Al_{Ge} in argutite (germanium dioxide) (charge 0, spin 1/2, about Cs symmetry, nucleus: O with 3 Ge at 1.87 to 1.93 Å, 2.65 Å from the atom with the most spin, mean of 2 alike) was studied in r2SCAN on HSE06 geometries (remark: in a test radical the isotropic part was over 25% off the all-electron value), where its ¹⁷O isotropic hyperfine coupling constant equals -2.48 MHz and its A_dip(¹⁷O) (A∥ = A_iso + 2A_dip) equals -4.84 MHz.
F on O's site next to F on O's site in monoclinic HfO2 [P21/c] (charge -1, spin 1/2, on the O site with 3 Hf at a mean 2.08 Å and the O site with 3 Hf at a mean 2.08 Å, about C1 symmetry, nucleus: Hf with 6 O at 2.03 to 2.34 Å, 3.08 Å from the atom with the most spin) was studied in r2SCAN on HSE06 geometries, where its net spin within the atom's Voronoi cell equals 0.171 electrons.
Within ωB97X-D3(BJ), gaseous PCl2(NHtBu)⁺ (doublet, cation of: (tert-butylamino)dichlorophosphine) (remark: the ion is at best metastable) is found to have a P Hirshfeld charge of 0.43 e, a net charge on each Cl atom from Hirshfeld population analysis of 0.11 e, a Hirshfeld charge on the tert-butylamido ligand of 0.35 e, a Hirshfeld spin population ρ_spin(P) of 0.47, a lowest Hirshfeld spin population on a single Cl atom of 0.10 and a maximum Hirshfeld N_α − N_β on one Cl atom of 0.16.
Ru_{i} in α-gallium nitride (net magnetization 1 μB (q = +1), 0 μB (q = 0), metastable geometry for q = +1) was studied in r2SCAN (remark: one charge is never the lowest (negative U); the spin is unsure; this method missed its lab check), where its charge-state transition level (+/0) referenced to the VBM equals 1.81 eV and its donor ionization energy (+/0) equals 0.56 eV.
Within BEEF-vdW on rescaled rev-vdW-DF2 geometries, the NiSi(111) slab with one Ir atom substituted at the Si site 0.3 Å below its Ni/Si-terminated surface (b < a < c setting, Ir relaxes off-site) (remark: the same calculation in rev-vdW-DF2 missed its lab check on pure metals) is found to have a substitutional formation energy E_form (Ir supplied by solid iridium, Si removed to solid silicon) of 1.02 eV and a solute segregation energy (zero at the corresponding site 4.9 Å deep, negative where this site is more stable) of -0.82 eV.
Within HSE06, P4Zr7 [C2/m] (structure optimized with r2SCAN, axes chosen so that a > c > b) is found to have a ρ_0λ from the directionally averaged conductivity in the constant-mean-free-path approximation of 31.2 ×10⁻¹⁶ Ω m².
Within r2SCAN, amorphous Ru46W28N26 with one added Al atom (relaxed from the largest voids, site-averaged) (remark: this method missed its lab check; a learned potential made the glass; other atoms move most in some hops; the glass settled further at some sites; single hops understate the barrier to diffusion) is found to have a single-hop diffusion barrier, easiest hop of 1.38 eV and an E_sol at the saddle point of the easiest hop, referenced to bulk Al of 0.70 eV.
Within ωB97M-V//ωB97X-D3(BJ), the production of OH⁻ plus Si(O)H by dissociative attachment of a free electron to vapor-phase Si(O)H(OH) (remark: not checked against measurements) is found to have a thermochemical threshold E_th(0 K) of 3.71 eV.
Within detailed balance with unit sticking on r2SCAN+rVV10//rev-vdW-DF2, Co(tmeda)Cl2 adsorbed on Co(0001) (tmeda: tetramethylethylenediamine) (remark: the same calculation in rev-vdW-DF2 missed its lab check on binding energies; a bond is so stretched that an adsorbate may be little more than its pieces; some starts fell apart, so it may be short-lived) is found to have a lg(k_des/s⁻¹) at T = 200 °C of -15.3, a lg(k_des/s⁻¹) at T = 300 °C of -9.3 and a lg(k_des/s⁻¹) at T = 400 °C of -5.1.
the gas-phase reaction CH3C(O)CHO → OCHCO + CH3 was studied in a collision-limit estimate on ωB97M(2)//PBE0-D3(BJ) with Lindemann falloff (remark: not checked against measurements), where its log10 of the upper limit to the rate constant in s⁻¹ at 300 °C in 100 Pa of N2 equals -13.4.
The band of the symmetric C-H stretch of CH3 bonded to Si (3 modes per cell) at the reacting site after the step Si-H* + SiMe3(NMe2) → Si-SiMe3* + HNMe2 on 4H-SiC(0001) with 1 ML of H atop the surface Si atoms (A_cell = 1.0 nm²) was studied in PBEsol (remark: the product may have lower forms), where its harmonic band position averaged over modes with intensities as weights equals 2941 1/cm.
the reaction HCOOH* → HCO* + OH* on Mo(110) precovered with 1.7 PhEt per nm² (1.75 nm² cell, PhEt: ethylbenzene) was studied in harmonic transition-state theory on RPBE//rev-vdW-DF2 (remark: the search may have missed a lower arrangement of the layer; any barrier to entering the layer is left out), where its log₁₀ of the reaction probability per gas-surface collision at 300 °C, without blocking by the layer equals -3.2.
the surface reaction CHNH2_ads → NH2_ads + CH_ads on RuAl(100), Al termination was studied in rev-vdW-DF2, where its d_TS(C-N), breaking bond equals 2.19 Å, its abs(ν_imag) at the TS, rigid slab equals 296 1/cm, its net Bader charge on the adsorbate in the activated complex equals -1.76 e and its ZPE correction to E_a,fwd equals -0.12 eV.
the reaction CCCC* → CCC* + C* on Al/Ni-terminated NiAl(110) was studied in harmonic transition-state theory on rev-vdW-DF2 (remark: this method missed its lab check on barriers), where its log10 k_f(200 °C) in s⁻¹ equals -2.7, its log10 k_f(300 °C) in s⁻¹ equals -0.1, its log10 k_f(400 °C) in s⁻¹ equals 1.8 and its log10 of the backward rate constant in site⁻¹ s⁻¹ at 300 °C and unit coverages equals 0.6.
solid W(C11H14)(CO)3 (C11H14 has SMILES CC1Cc2ccccc2C1C) (molecular crystal, space group P212121, 4 formula units per primitive cell, hypothetical packing copied from the Cr analogue) was studied in rev-vdW-DF2, where its average tungsten–carbon bond length equals 2.240 Å, its shortest intermolecular C···H distance equals 2.64 Å, its shortest intermolecular O···H distance equals 2.39 Å, its shortest intermolecular C···C distance equals 3.42 Å and its shortest intermolecular W···O distance equals 4.18 Å.
Within B2GP-PLYP-D3(BJ)//ωB97X-D3(BJ), the gas-phase dissociative ionization e⁻ + SiMe3(OEt) → SiMe2(OEt)⁺ + CH3 + 2 e⁻ (remark: not checked against measurements) is found to have a thermochemical threshold E_th(0 K) of 9.72 eV.
the reaction Rh(EtCp)(cod)(g) + 15 NH3(g) → Rh(s) + 15 HCN(g) + 51/2 H2(g) (cod: 1,5-cyclooctadiene) was studied in optB88-vdW//rev-vdW-DF2 (remark: this method missed its lab check, putting depositions too far uphill), where its electronic energy change of the reaction, ΔE equals 31.47 eV, its free energy change of the reaction at 200 °C, 1 bar of each gas equals 9.62 eV, its free energy change of the reaction at 300 °C, 1 bar of each gas equals 6.30 eV and its free energy change of the reaction at 400 °C, 1 bar of each gas equals 2.92 eV.
a regular Si-Si bond with added 2 F near the interface of nitrided SiO2 on Si(001) (1.2 Å into the Si from interface 1) was studied in HSE06 (remark: one site in one model; shallow levels aren't counted), where its thermodynamically stable charge state across the entire band gap of Si equals 0.00 e.
Within CCSD(T)//ωB97X-D3(BJ), the gas-phase dissociative electron attachment e⁻ + ZnCl2(CO) → ZnCl2⁻ + CO (remark: not checked against measurements) is found to have a thermochemical threshold E_th(0 K) of -0.84 eV.
A Zn atom (neighbours O at 1.98, 1.98, 2.06 and 2.15 Å; nearest metal Ga at 2.82 Å; 2.01 Å from the defect) at an O vacancy (charge +1; the missing O was bonded to 2 Ga and 1 Zn; nearest metals Ga at 1.6 Å, Zn at 2.0 Å, Ga at 2.5 Å, Zn at 2.9 Å and Ga at 3.1 Å) in amorphous Ga-Zn mixed oxide with a molar Ga-to-Zn ratio of 2:1 was studied in HSE06 on r2SCAN geometries (remark: a learned potential made the glass; this form is never the stable one in HSE06), where its integrated s spin density within the atom's PAW sphere equals 0.010 electrons, its p-orbital spin population in the atom's PAW sphere equals 0.010 electrons and its d-projected spin population within the atomic PAW sphere equals 0.010 electrons.
tantalum nitride [P-6m2] (structure type WC, uniaxial strain ⊥ (10-10), laterally clamped) was studied in r2SCAN (remark: not checked against measurements), where its uniaxial-strain ideal strength σ_ideal at the first Cauchy stress maximum equals 65.0 GPa, its nominal tensile strain at the stress maximum equals 18 % and its ideal strength divided by the uniaxial-strain modulus equals 0.096.
Within r2SCAN+rVV10//rev-vdW-DF2, AlBr2 adsorbed on Al-terminated Al3Ta(110) (remark: the same calculation in rev-vdW-DF2 missed its lab check) is found to have a formation energy with Al(s), HBr(g) and H2(g) as reference states of -3.51 eV.
silicon (111), monolayer hydrogen-terminated (one H per top Si atom), after 5.2 H per nm² are replaced by bromine (A = 1.15 nm² per surface cell) was studied in RPBE//r2SCAN+rVV10 (remark: r2SCAN+rVV10 missed its lab check on level shifts), where its change in vacuum level on surface modification, aligned to the potential in the slab interior equals 0.61 eV.
Within ωB97M-V//ωB97X-D3(BJ), the gas-phase dissociation IrCp(CO)(CNMe)⁺ → Ir(CO)(CNMe)⁺ + Cp (CNMe: methyl isocyanide) (remark: not checked against measurements; a ground state's spin is unsure) is found to have an energy change on dissociation at 0 K of 4.81 eV.